Crystal & Theory & Energy change from the start [eV] \\
\hline
Si: the Si(001) surface with 1 Al and 2 O added, structure b4cfdb & PBEsol & -2.19 \\